Within DFT-HSE06, RaMgPH in P3m1 is found to have a lowest zone-centre optic mode frequency (negative when imaginary) of 118.8 cm⁻¹.